Calculated properties

formula	symmetry	case	method	result
Ag1 La1 Si1	I4₁md	-	DFT (PBEsol)	lowest q = 0 optical phonon frequency ν_opt (minus sign if imaginary) 76.51 cm^-1
Ag1 As3 Au4 Ba2	P4̄m2	-	PBEsol+D3(BJ)	density of states N(E) averaged over approximately E_F ± 0.2 eV 0.284 states/eV per atom
F4 Mo1 N2	P1̄	[100] axis strained uniaxially by +1.6%	r²SCAN+rVV10	maximum local spin moment 1.198 μB; E_strain 1.683 meV/atom; applied uniaxial stress (σ > 0 for tension) 2.143 GPa
Mg2Hg3Zn3S8	P3m1	-	r2SCAN meta-GGA	lowest q = 0 optical phonon frequency ν_opt (minus sign if imaginary) 16.83 cm^-1; 300 K lattice thermal conductivity (LTC) transverse to the c axis 2.530 W/mK